First-principles data

CoCuAu8 (Cmmm) was studied in SOGGA (remark: not the ground state), where its spin polarisation near the Fermi level equals -62.61 % and its largest spin moment on one atom equals 1.696 μB.
tetragonal yttrium niobium vanadium silicide (Y4NbV3Si4) (No. 121) (on the lattice of Sc4NbV3Si4) was studied in DFT-r2SCAN, where its spin polarisation near the Fermi level equals 7.58 % and its largest spin moment on one atom equals 0.238 μB.